Calculated properties

At the r2SCAN+rVV10 level, MnGa$_3$N$_{20}$O$_{56}$ (space group #1) shows a modulus of rigidity of 8 GPa and an elastic modulus of 21 GPa.